{"compound": "Zr₃Ru deposited on a-HfSiO₄", "method": "r²SCAN with HSE06 band edges", "remark": "a learned potential made the glass; doubtful", "hole barrier [eV]": 4.876}
{"compound": "crystalline NbZrC₂ deposited on a-Al₂O₃", "method": "r²SCAN with HSE06 band edges", "remark": "a learned potential made the glass; doubtful", "hole barrier [eV]": 4.402}
{"compound": "largely disordered Ni3Cd on amorphous Al2O3 with 2 O/nm² between them", "method": "r²SCAN with HSE06 band edges", "remark": "a learned potential made the glass; doubtful", "hole barrier [eV]": 3.973}
{"compound": "crystalline Cr deposited on a-HfO₂, with 4.5 O/nm² at the interface", "method": "r²SCAN with HSE06 band edges", "remark": "a learned potential made the glass; doubtful", "hole barrier [eV]": 3.76}
{"compound": "crystalline Pd₃Ir deposited on a-HfO₂, with 4.5 O/nm² at the interface", "method": "r²SCAN with HSE06 band edges", "remark": "a learned potential made the glass; doubtful", "hole barrier [eV]": 2.066}
{"compound": "interface between a-Hf₀.₉Sr₀.₁O₁.₆₃N₀.₁₈ and 4H-SiC", "method": "r²SCAN with hybrid band edges", "remark": "a learned potential made the glass", "hole barrier [eV]": 1.781}
{"compound": "crystalline Os₃W deposited on a-ZrO₂, with 2 O/nm² at the interface", "method": "r²SCAN with HSE06 band edges", "remark": "a learned potential made the glass; doubtful", "hole barrier [eV]": 3.374}
{"compound": "interface between a-Sc₀.₇Nb₀.₃O₁.₈ and GaN", "method": "r²SCAN with hybrid band edges", "remark": "a learned potential made the glass", "hole barrier [eV]": 1.077}
{"compound": "Al3Ba on amorphous Al2O3", "method": "r²SCAN with HSE06 band edges", "remark": "a learned potential made the glass; doubtful", "hole barrier [eV]": 5.054}
{"compound": "Sc₃Pt deposited on a-SiO₂", "method": "r²SCAN with HSE06 band edges", "remark": "a learned potential made the glass; doubtful", "hole barrier [eV]": 5.978}
{"compound": "SbW deposited on a-SiO₂", "method": "r²SCAN with HSE06 band edges", "remark": "a learned potential made the glass; doubtful", "hole barrier [eV]": 4.834}
{"compound": "W₃In deposited on a-SiO₂", "method": "r²SCAN with HSE06 band edges", "remark": "a learned potential made the glass; doubtful", "hole barrier [eV]": 5.129}